1. SrPbSe<sub>2</sub> [P4/mmm, No. 123]: r2SCAN directional harmonic mean hole mass ⟨1/m<sub>h</sub>*⟩⁻¹ 0.163 m0
2. Pt2B [P63/mmc], Te substituting for B, 1 in 8: HSE06 electronic density of states near the Fermi level (within about 0.4 eV) 0.303 states/eV per atom
3. SrHfO<sub>3</sub> [R-3, No. 148], neutral Hf self-interstitial, 30-atom cell: evGW0@r2SCAN computed maximum gap around the Fermi energy 3.134 eV, computed HOMO-LUMO gap 0.663 eV; vs lab value: undoped SrHfO3 (cubic perovskite, Pm-3m): band gap 6.1 eV
4. ordered SnS<sub>1.5</sub>Se<sub>0.5</sub> [Cm, No. 8]: rev-vdW-DF2 formation energy from the elements -0.46 eV/atom
5. Pd<sub>4</sub>NiPt<sub>4</sub> [I4/mmm, No. 139]: PBEsol bulk modulus B<sub>0</sub> 239 GPa
6. Fe<sub>4</sub>CoSi, (101)-oriented film, about 11 Å thick (on the ordered crystal's own axes), with Mn for the outermost Fe: PBEsol net magnetization 1.80 Bohr magnetons per atom
7. TiNb<sub>2</sub>Mn<sub>3</sub> [P4/mmm, No. 123], (110)-oriented surface, 4.2 Å film: AM05 net magnetization 0.60 Bohr magnetons per atom
8. ordered Hf<sub>0.5</sub>Ti<sub>1.5</sub>P [I4mm, No. 107]: PBEsol electronic density of states near the Fermi level (within about 0.4 eV) 0.600 states/eV per atom
9. Y<sub>4</sub>SiSb<sub>2</sub> [I-42d, No. 122], Ti substituting for Y, 1 in 16: r2SCAN+D3(BJ) electronic density of states near the Fermi level (within about 0.4 eV) 0.589 states/eV per atom, spin polarisation in the vicinity of the Fermi level 15.24 %, net spin magnetic moment per cell 7.83 μB, largest atomic spin magnetic moment 1.631 μB
10. LiAg<sub>2</sub>NbSe<sub>4</sub> [P-42m, No. 111], neutral Nb vacancy, 32-atom cell: r2SCAN computed maximum gap around the Fermi energy 0.680 eV, computed HOMO-LUMO gap 0.000 eV
11. Sr4PtPd5P6 [Immm], neutral Sr interstitial, 32-atom cell, from the pure elements: TM (remark: doubtful: it includes the strain energy of another functional's geometry) formation enthalpy 3.30 eV
12. La5Ir2Zn5, (100) film, about 12 Å thick (on the ordered crystal's own axes), with Sc for the outermost La: PBEsol work function Φ 3.14 eV
13. LaZnRhGe<sub>2</sub> [I-4m2, No. 119], neutral Rh vacancy, 25-atom cell: r2SCAN electronic density of states near the Fermi level (within about 0.4 eV) 0.401 states/eV per atom
14. Hf<sub>3</sub>Zr<sub>3</sub>Al<sub>2</sub>C<sub>2</sub> [Cm, No. 8]: r2SCAN+SOC (remark: doubtful: it includes the strain energy of another functional's geometry) mixing energy relative to Zr<sub>3</sub>AlC and Hf<sub>3</sub>AlC in the Cmcm structure 1.071 meV atom⁻¹
15. Cs<sub>2</sub>RbFeF<sub>6</sub> [Fm-3m, No. 225]: PBEsol a 9.184 Å
16. TiPSe, (001)-oriented film, about 12 Å thick (on the ordered crystal's own axes), with S for the outermost Se: LDA computed band gap E<sub>g</sub> 0.00 eV
17. Cd<sub>6</sub>HgS<sub>6</sub>Se [R3m, No. 160]: TPSSh computed maximum gap around the Fermi energy 1.233 eV, computed HOMO-LUMO gap 1.233 eV
18. L12 TiCo<sub>3</sub> [Pm-3m, No. 221], Li substituting for Ti, 1 in 8: PBEsol electronic density of states near the Fermi level (within about 0.4 eV) 1.226 states/eV per atom, spin polarisation in the vicinity of the Fermi level -53.49 %, net spin magnetic moment per cell 24.08 μB, largest atomic spin magnetic moment 1.260 μB
19. Ta<sub>7</sub>Mo [P2/m, No. 10]: rev-vdW-DF2 electronic density of states near the Fermi level (within about 0.4 eV) 1.226 states/eV per atom
20. Pd<sub>3</sub>PtGe<sub>2</sub> [C2/c, No. 15]: HSEsol electronic density of states near the Fermi level (within about 0.4 eV) 0.149 states/eV per atom
21. CoPS [Pca21], (100) surface, 10.7 Å film: LDA (remark: doubtful: it includes the strain energy of another functional's geometry) specific surface energy 1.66 J m⁻²
22. A15 Ta3Au [Pm-3n], Pd substituting for Ta, 1 in 24: r2SCAN+SOC electronic density of states near the Fermi level (within about 0.4 eV) 0.911 states/eV per atom
23. Mg<sub>3</sub>N<sub>2</sub> [P6<sub>3</sub>/mmc, No. 194], (10-10)-oriented surface, 12.0 Å film: TASK computed E<sub>g</sub>^dir 1.407 eV; vs lab value: bulk Mg3N2 (anti-bixbyite, Ia-3): band gap 2.8 eV
24. CsPdBr<sub>3</sub> [C2/m, No. 12], (010)-oriented surface, 5.4 Å film: PET-OMat-S (machine-learned potential) specific surface energy 0.04 J m⁻²
25. HgGa2Se2 [C2/m], (010) surface, 7.5 Å film: PBEsol average nearest-neighbour interatomic distance 2.522 Å, slab thickness d between the centres of the outermost atoms 5.966 Å, minimum distance between any two atoms 2.308 Å
26. Sc<sub>4</sub>Al<sub>3</sub>N<sub>7</sub> [R3m, No. 160], Se substituting for N (site 3 of 7), 4.76% Se: HSE06 computed maximum gap around the Fermi energy 1.143 eV, computed HOMO-LUMO gap 0.000 eV
27. wurtsalt ZnZrN<sub>2</sub>, (11-20)-oriented surface, 8.2 Å film: HSE06 computed E<sub>g</sub>^dir 3.208 eV
28. Nb3Te4 [P63/m]: optB88-vdW computed band gap E<sub>g</sub> 0.00 eV; vs lab value: band gap 0 eV (Nb3Te4 type, a metal, no gap)
29. MgSnF<sub>6</sub> [R-3, No. 148], Bi substituting for Sn, 1 in 4: optB86b-vdW (remark: doubtful: differences from other cells or methods may come from unequal k-meshes, smearings or other settings) largest atomic spin magnetic moment 0.230 μB
30. RuCu<sub>3</sub>Al<sub>6</sub> [P3m1, No. 156], neutral Al vacancy (site 3 of 6), 30-atom cell, from the pure elements: PBEsol formation enthalpy 2.84 eV
31. sodium hexafluorobismuthate [R-3]: HSE06 (remark: doubtful) computed maximum gap around the Fermi energy 5.370 eV
32. cubic Cs<sub>2</sub>NaBiCl<sub>6</sub>, O substituting for Cl, 1 in 18: SevenNet-0 (machine-learned potential) energy of substitution 1.41 eV